Compound, Space group, Functional, Unit cell dimension a [angstrom], Unit-cell parameter c [angstrom], D_calc [g/cm3], Nearest-neighbor distance averaged over all atoms [angstrom], Average bond length from Si to its 4 closest atoms [angstrom]
PbSiC2, P6_3mc, PBE, 3.407, 11.41, 7.506, 1.988, 1.997